Calculated properties

At the r2SCAN on r2SCAN+rVV10 geometries level, a Si atom (in SiH3; bonded to 3 H, and to 5 Cu of the surface) of the adsorbed product of the step SiH4 → SiH3* + H* on bare Cu(110) (coverage 0.93 per nm²) (remark: the product may have lower forms) shows a Bader charge of Si (ground state) of 1.58 e, a Bader charge of Si (with the core hole, counting its charge) of 0.57 e and an adsorbate's gain of Bader electrons with the core hole (which overstates the charge transfer) of 1.07.

According to HSE06, an O vacancy with one H 3.3 Å away (charge 0; as H on metal; the missing O was bonded to 2 In, 1 Ga and 1 Zn; the metals nearest to the vacant site are In at 1.9 Å, In at 2.0 Å, In at 2.6 Å, In at 2.8 Å and Ga at 3.4 Å) in amorphous oxide with a metal composition of In:Ga:Zn = 2:3:1 (remark: not checked against measurements; a learned potential made the glass) has an energy relative to the mean of the two neighbouring charge states (positive if this form is never stable) of 1.47 eV.

At the HSE06 on r2SCAN geometries level, an In atom (bonded to 6 O; 2.51 Å from the defect) at interstitial H (charge +1; as a hydroxyl; nearest metals In at 2.5 Å, In at 2.5 Å, In at 2.6 Å, In at 2.9 Å and Ga at 3.0 Å) in amorphous oxide of In and Ga in the atomic ratio 2:1 (remark: such values missed their lab check, which had only other elements; a learned potential made the glass) shows a quadrupole coupling C_Q of ¹¹⁵In of -79 MHz.

At the RPBE level, N on S's site in 2H-MoS2 in P63/mmc (2H polytype, at the measured lattice, charge -1, C3v symmetry, local vibrational mode: the highest of 3) shows a harmonic wavenumber of 564 cm-1.

According to PBEsol on HSE06 geometries, the point defect Re<sub>Ti</sub> in tetragonal SrTiO<sub>3</sub> (charge +2, spin 1/2, about C1 symmetry, nucleus: Ti with 6 O at 1.89 to 2.01 Å, 3.95 Å from the atom with the most spin) (remark: hardly checked against measurements for such a metal; some of the distortion may be the host's own) has an isotropic ⁴⁷Ti hyperfine coupling a of 2.02 MHz and an axial ⁴⁷Ti hyperfine coupling b (A∥ = a + 2b) of 0.64 MHz.

At the HSE06 level, interstitial Mo in α-Al2O3 in R-3c (net spin 1 μB at charge +5 and 2 μB at charge +4) (remark: the same atoms are lower as another defect; an unsure charge correction) shows a mass-weighted displacement ΔQ between the charge states (+5/+4) of 0.98 amu^½ Å and a largest displacement of an atom between the charge states (+5/+4) of 0.09 Å.

According to r2SCAN, C<sub>O</sub>-Sr<sub>Zr</sub> in monoclinic ZrO<sub>2</sub> (q = 0, 3-fold coordinated O site, host O–Zr bond lengths 2.05–2.16 Å) (remark: such values missed their lab check) has an initial-state O 1s binding-energy shift from the perfect crystal (one atom 3.1 Å from the defect's centre) of 0.24 eV, an initial-state O 1s binding-energy shift from the perfect crystal (one atom 3.2 Å from the defect's centre, the lower in value of 2 sorts there) of -0.43 eV, an initial-state O 1s binding-energy shift from the perfect crystal (one atom 3.2 Å from the defect's centre, the higher in value of 2 sorts there) of -0.34 eV and an initial-state O 1s binding-energy shift from the perfect crystal (mean over 2 atoms 3.8 Å from the defect's centre) of -0.51 eV.

At the HSE06-D3(BJ)//r2SCAN+rVV10 with a ωB97M-V cluster correction level, the etch step (*Ge)GeF3 → *GeF + GeF2(g) (GeF2 leaving; once the site has reacted with 2 HF) on Ge(111), with one H on each top Ge atom (1.25 nm² cell) (remark: r2SCAN+rVV10 missed its lab check on barriers) shows an activation barrier of 1.13 eV and an overall barrier (largest rise from any state to a later one, desorption included) of 1.13 eV.

According to HSE06 + one-dimensional multiphonon theory, P<sub>C</sub>-V<sub>C</sub> in 4H-SiC (h and k C sites, moment 1 μB for q = +2 and 0 μB for q = +1, metastable structure for q = +2) (remark: from an extrapolated curve; other routes probably dominate; such values missed their lab check badly, and real capture can be far faster) has a direct multiphonon capture cross-section at 300 K (electron capture at charge +2) of 1.9e-22 cm², a direct multiphonon capture cross-section at 150 K (electron capture at charge +2) of 8.6e-23 cm², a direct multiphonon capture cross-section at 450 K (electron capture at charge +2) of 7.2e-22 cm², a direct multiphonon capture coefficient at 300 K (electron capture at charge +2) of 3.8e-15 cm³/s and an activation energy of the capture cross-section near 300 K (electron capture at charge +2) of 0.06 eV.

According to HSE06 ΔSCF on r2SCAN+rVV10 geometries, a C atom (in C11H20O2; bonded to 2 C and O) of reacted 2,2,6,6-tetramethyl-3,5-heptanedione (enol) (turned into C12H23O2 (with CH3 from the slab, on Si)) on amorphous SiO<sub>2</sub> terminated with 2.1 OSiMe3 and 2.1 OH per nm² (coverage 0.69 × 10¹⁴ cm⁻²) (remark: not checked against measurements; one small patch, and a learned potential made the glass; the surface is metastable, as it has a lower form; other products may be lower) has a core-level C 1s binding-energy shift (relative to C bonded to O and 2 C in gaseous Hthd, 1.32, 1.37 and 1.51 Å from its heavy neighbours) of -1.74 eV.

At the r2SCAN level, P42/nmc tetragonal ZrO<sub>2</sub>, Nd on 6.25% of cation sites, compensating O vacancies on 1.56% of O sites (coherent with the (001) plane of the polar phase at 0% biaxial strain, in its own most stable orientation, one SQS supercell (Zr<sub>30</sub>Nd<sub>2</sub>O<sub>63</sub>)) (remark: not checked against measurements) shows a mean optical permittivity of 4.98.

At the optB86b-vdW on r2SCAN geometries level, vacancy-assisted rhodium migration in Ti<sub>5</sub>Si<sub>3</sub> in P6<sub>3</sub>/mcm (substituting for Ti, as a complex with a vacant Ti site) (remark: not checked against measurements) shows a solute-vacancy binding energy (positive if they attract) of 0.31 eV.

According to r2SCAN with semicore states, an O atom (bonded to 1 In and 2 Ga at 1.87 to 2.09 Å) in amorphous oxide with a metal composition of In:Ga:Zn = 1:3:2 (quenched sample no. 8, free of defects) (remark: such values missed their lab check; a learned potential made the glass) has a quadrupole coupling C_Q of ¹⁷O of 5.79 MHz.

According to r2SCAN+rVV10//rev-vdW-DF2, the reaction Ru(cymene)(chd)* → Ru(chd)* + cymene* on Ru(0001) precovered with 3.8 NH per nm² (1.59 nm² cell, chd: 1,3-cyclohexadiene, cymene: p-cymene) (remark: the same calculation in rev-vdW-DF2 missed its lab check on clean surfaces' barriers; any barrier to entering the layer is left out; DFT didn't follow the whole path; the saddle is mainly another motion than the bond's breaking) has an energy of the transition state relative to the gas-phase reactant of -0.40 eV.

According to r2SCAN, a Zn atom (bonded to 5 O; 3.82 Å from the defect) at an O vacancy holding one H (charge +1; as H on metal; the missing O was bonded to 1 Ga and 3 Zn; nearest metals Ga at 1.8 Å, Zn at 2.3 Å, Zn at 2.4 Å, Zn at 2.5 Å and Zn at 3.6 Å) in amorphous Ga-Zn oxide (Ga:Zn = 1:2) (remark: such values missed their lab check; a learned potential made the glass) has a quadrupole coupling C_Q of ⁶⁷Zn of 17.5 MHz and a field-gradient asymmetry η of 0.72.

According to r2SCAN+rVV10//rev-vdW-DF2, the decomposition of surface-bound CH<sub>2</sub>CH(CH<sub>2</sub>)O to surface-bound CH<sub>2</sub>CH(CH)O and hydrogen adatom on Ir(100) (remark: not checked against measurements) has a reaction energy (each species adsorbed separately) of -0.17 eV.